Calculated properties

dielectric-dependent range-separated hybrid r²SCAN run on H-for-S substitution in a freestanding 1T-phase SnS2 monolayer (remark: such values missed their lab check) finished: (+1/0) donor level above the valence band = 2.40 eV, (+1/0) donor level below the conduction band = 1.18 eV, ε(+1/0) vs. vacuum = -5.62 eV, (0/−1) acceptor level above the valence band = 2.86 eV, (0/−1) acceptor level below the conduction band = 0.72 eV, ε(0/-1) vs. vacuum = -5.16 eV
scalar-relativistic r²SCAN run on isolated system of one neutral titanium atom and one neutral cadmium atom, lowest-energy state found, μ > 0 for Cd(δ+) polarity finished: dipole moment at a separation of 0.3 Å = 1.94 D, dipole moment at a separation of 0.35 Å = 2.95 D, dipole moment at a separation of 0.4 Å = 1.81 D, dipole moment at a separation of 0.45 Å = -2.58 D, dipole moment at a separation of 0.5 Å = -2.65 D, dipole moment at a separation of 0.6 Å = -3.88 D
ωB97M-V//ωB97X-D3(BJ) run on the gas-phase dissociation Te(NH2)(NEtMe) → Te(NEtMe) + NH2 (remark: not checked against measurements) finished: BDE(0 K) = 2.21 eV
ωB97M-V//ωB97X-D3(BJ) run on gas-phase dissociative ionization e⁻ + GaH2(NHMe) → GaH2 + NHMe⁺ (rearranged) + 2 e⁻ (remark: not checked against measurements) finished: 0 K thermochemical threshold energy = 9.60 eV
PBEsol run on hydroxylated α-Al2O3(0001) (15.3 bridging OH/nm²), band of the Mo-O stretch of O bonded to two Al and Mo (mixed with the skeletal bend at Al bonded to six O; one mode per cell) at the reacting site after the step O-H* + MoOCl4 → O-MoOCl3* + HCl, cell area 1.4 nm² (remark: the product may have lower forms) finished: d_avg of the bonds involved in the stretching mode = 1.879 Å
r²SCAN ΔSCF on r²SCAN+rVV10 geometries run on amorphous SiO2 with 4.1 OH per nm², F atom (in CF2; bonded to C; one of 2 alike) of reacted CF2 (inserted into a surface Si-O bond), coverage 0.69 per nm² (remark: its lab check passed, but had no case like this; one small patch, and a learned potential made the glass; the surface is metastable, as it has a lower form; other products may be lower) finished: F 1s BE (vs. E_vac of the adsorbate-free surface, one-point calibration to experiment) = 692.31 eV
HISS run on O2 as a molecular interstitial in an amorphous oxide with cation composition In:Zn = 1:1, at a site beside a void where it rests at charge 0 as a triplet O2 molecule, with O bonded to In at 2.60 Å, and O bonded to Zn at 2.29 Å, Zn at 2.40 Å (remark: a learned potential made the glass; not checked against measurements, and a related check on crystals missed; one site in one model) finished: (0/−2) transition level below the conduction band = 1.02 eV
rev-vdW-DF2 run on solid In(dmap)2Cl, molecular crystal, P-1 symmetry, primitive-cell Z = 2, hypothetical structure with the Ga analogue as template finished: d_avg(In–Cl) = 2.410 Å, d_avg(In–O) = 2.080 Å, d_avg(In–N) = 2.330 Å, shortest O···H contact between neighbouring molecules = 2.23 Å, shortest Cl···H contact between neighbouring molecules = 2.78 Å, shortest C···H contact between neighbouring molecules = 2.86 Å
r²SCAN+rVV10 run on C on Se's site in free-standing monolayer 1T-ZrSe2 (remark: depends on the cell's size; a carrier spreads over the cell; one charge is never the lowest in HSE06 (negative U); such values missed their lab check) finished: (+1/0) donor level above the valence band = -0.11 eV, (+1/0) donor level below the conduction band = 0.95 eV, ε(+1/0) vs. vacuum = -6.10 eV
r2SCAN run on NiAl [Pm-3m], stretched along [111] with all other stress components relaxed to a constant 4 GPa hydrostatic pressure, stress and strain in excess of their hydrostatic values (remark: past the first instability in r2SCAN) finished: Ni-Al bond length (most elongated bond of this type) under a tensile strain of 30% = 3.198 Å, Ni-Al bond length (most elongated bond of this type) under a tensile strain of 32.5% = 3.259 Å
r2SCAN run on rock-salt MgO, N_{i} center finished: net atomic charge of N from Bader analysis, defect charge state +3 = 0.28 e, net atomic charge of N from Bader analysis, defect charge state +1 = -0.34 e, net atomic charge of N from Bader analysis, defect charge state 0 = -0.83 e, net atomic charge of N from Bader analysis, defect charge state -1 = -1.40 e
r2SCAN run on ZrSi2 [Cmcm], Si_{i} center (remark: not checked against measurements) finished: effective formation energy at 300 °C and exact stoichiometry = 2.90 eV
r²SCAN+rVV10 run on SH adsorbed on the bare (111) facet of Cu, molecularly adsorbed at 1.14 per nm² finished: q_ads (Bader, net) = -0.37 e, adsorption-induced work function change = -0.10 eV, size of the Hirshfeld-partitioned spin moment on the adsorbed species = 0.00 Bohr magnetons
r²SCAN+rVV10 run on Fe adatom on a free-standing 1T-SnS2 monolayer with a nearest-neighbour S divacancy across the layer, one vacancy in the top and one in the bottom face, at the relaxed adatom position (remark: this method missed its lab check) finished: normal distance to the central plane of the 2D layer = 0.91 Å
r2SCAN run on wurtzite AlN alloyed with Zn and Hf at 4.17% and 4.17% of the cation sites, respectively, no applied stress, one quasirandom Al44Zn2Hf2N48 supercell, single-domain homogeneous reversal by way of the h-BN-type structure (remark: not checked against measurements) finished: transition-state energy for polarization switching, relative to the initial polar state = 217.0 meV per formula unit, energy offset of the reversed-polarization state from the starting state, without dopant migration = 3.0 meV per formula unit, Ps = ΔP/2 along the c axis = 131.3 μC cm⁻²
HSE06 run on W-substitutional Ni in freestanding ML 2H-WS2 (remark: such sites, shapes and spins missed their lab check) finished: nearest-neighbor Ni–S distance in charge state +1 = 2.39 Å, QB(Ni) at q = +1 = 0.71 e, nearest-neighbor Ni–S distance in charge state 0 = 2.40 Å, QB(Ni) at q = 0 = 0.74 e, M_tot (spin only, q = -1) = 5 Bohr magnetons, nearest-neighbor Ni–S distance in charge state -1 = 2.40 Å
HSE06 on r²SCAN geometries run on amorphous In-Ga-Zn oxide (In:Ga:Zn = 4:1:1), Ga atom (bonded to 5 O at 1.86 to 2.13 Å) (the lower in coupling of 2 such), defect-free, quenched sample 4 (remark: such values missed their lab check; a learned potential made the glass) finished: ⁷¹Ga quadrupolar coupling constant C_Q = 6.4 MHz
binary-encounter-Bethe (BEB) theory on Hartree-Fock orbitals with an ωB97M-V threshold run on gaseous BH2(NCO), name: (isocyanato)borane (remark: not checked against measurements) finished: peak total electron-impact ionisation cross-section = 6.42 Å², electron energy at the ionization cross section maximum = 86 eV
rev-vdW-DF2 run on adsorbed SiF2 on Si–Ti-terminated C54-TiSi2(131) (lattice constants ordered a < b < c) finished: shortest interfacial F–Ti bond, adsorbate F to surface Ti = 2.08 Å, nearest-neighbor distance from adsorbate Si to surface Si = 2.35 Å, shortest interfacial Si–Ti bond, adsorbate Si to surface Ti = 2.79 Å, longest F-Si bond length in the adsorbate = 1.81 Å
HSE06 on r²SCAN+rVV10 geometries run on substrate-free ZrO2 film with a thickness of 2 cation layers, cut parallel to the (001) plane of the polar Pca21 crystal, polar c axis, in-plane lattice parameters relaxed, as-cut surface areas, clean surfaces, faces labeled by the as-cut polarization (remark: not checked against measurements; the film left that phase as it relaxed, and what it became depends on the search; the k-mesh can miss a band edge) finished: ionization potential of the positively poled surface = 9.37 eV, ionization potential of the negatively polarized surface = 9.37 eV, EA (positive polar face) = 3.15 eV, Eea (negatively polarised face) = 3.15 eV, calculated bandgap (counting any surface states) = 6.22 eV
optB88-vdW//rev-vdW-DF2 run on CH3I adsorbed on Si-terminated tetragonal MoSi2(112) (remark: the same calculation in rev-vdW-DF2 missed its lab check) finished: ΔE_ads (negative for stable adsorption) = -0.56 eV, formation energy relative to CH4(g), HI(g) and H2(g) = 0.07 eV
r²SCAN+rVV10 run on Pca2₁ HfO2 with 6.25% Nd on cation sites, compensated by vacancies on 1.56% of O sites, (001) film, equibiaxial strain +2%, one SQS realization, cell contents Hf30Nd2O63 finished: average Bader charge of Nd = 2.21 e, average Bader charge of Hf = 2.73 e, average Bader charge of O = -1.37 e
r2SCAN run on fcc aluminum bicrystal with a Σ3 [1-10] asymmetric tilt boundary joining (7 7 -11) and (-5 -5 13) planes finished: site-to-nucleus distance of the largest interstitial site = 2.16 Å
LDA + Kubo-Greenwood on PBEsol geometries run on PdSi [Pnma], random distribution of Pd on the Si sublattice, 6.2 defects per 100 lattice sites, i.e. 12% of the Si sublattice, static lattice, directionally averaged (remark: not checked against measurements; a cell changed shape, which a film might not allow) finished: residual resistivity ρ0 = 95.5 uOhm cm, specific residual resistivity of the defects ρ0/c = 15 μΩ cm per % of sites
HSE06 on r²SCAN+rVV10 geometries run on Pca2₁ HfO2 with 12.5% Al on cation sites, compensated by vacancies on 3.12% of O sites, zero pressure, single Hf28Al4O62 SQS realization, uniform (no nucleation or domain walls) switching via Pbcm with through-plane O displacement past the cations (remark: not checked against measurements; a more distorted form of the stress-free polar phase is lower) finished: transition-state energy for polarization switching, relative to the initial polar state = 215.0 meV per formula unit
HSE06 run on YAG (Y3Al5O12), Mg_{Y} center (remark: a charge may not be stable; the carriers may be the host's own; the host's gap may be too narrow; not checked against measurements) finished: (+3/+1) transition level above the valence band = 0.01 eV, (+3/+1) transition level below the conduction band = 6.28 eV, (+1/0) donor level above the valence band = 0.95 eV, (+1/0) donor level below the conduction band = 5.35 eV
r²SCAN+rVV10 run on single Re atom on free-standing graphene with a six-atom vacancy (one ring removed) whose 6 edge atoms are substituted by N (remark: this method missed its lab check; a second code binds it more weakly) finished: maximum binding energy over all sites, relative to the free atom (positive = bound) = 4.47 eV
ωB97M(2)//PBE0-D3(BJ) run on gas-phase reaction Y(OMe)3 + H2O → Y(OH)(OMe)2 + MeOH (remark: not checked against measurements; the saddle lies below the separated products; the reactants first form a complex; the barrier from the reactants' complex may be much higher) finished: enthalpy of activation at 298 K (one step, relative to separated reactants) = -75.0 kJ/mol
r²SCAN+rVV10//rev-vdW-DF2 run on *CH3C(CH2)(CH3)NH2 + *O → *CH3C(CH)(CH3)NH2 + *OH on Ru(0001) (remark: not checked against measurements) finished: ΔE of reaction with adsorbates at infinite separation = 0.44 eV
RPBE + defect scattering theory run on CoSi2 [Fm-3m], Ir_{i} center (remark: not checked against measurements) finished: Δρ0/c in the dilute limit = 7.30 μΩ cm per at.%
r²SCAN ΔSCF on HSE06 geometries run on SiO2 on Si(001) under 1.5% biaxial tension, Si atom (bonded to 1 H at 1.48 Å and 3 Si at 2.35 to 2.36 Å; 1.0 Å into the Si from the interface) in a stack (remark: atoms' shifts narrowly missed their lab check; one small model of the interface; the frozen core made Si's shifts 12% too large in test molecules) finished: Si 2p core-electron binding energy shift (ΔCEBE), with the average inside the silicon set to zero = 0.00 eV
r2SCAN run on a Si dangling bond (backed by three C) with added F near the interface of SiO2 on 4H-SiC(11-20), 0.8 Å into the 4H-SiC from interface 1 (remark: one site in one model; one charge is only metastable; a lower structure may be missing; the same calculation in HSE06 missed its lab check) finished: thermodynamic transition level ε(+2/+1) relative to the 4H-SiC valence band maximum = -0.28 eV